Computed values

SiO2 (P-1) by r2SCAN+rVV10 (remark: with most of the surface rearranged) -> formation energy of a 5 nm particle -2.887 eV per atom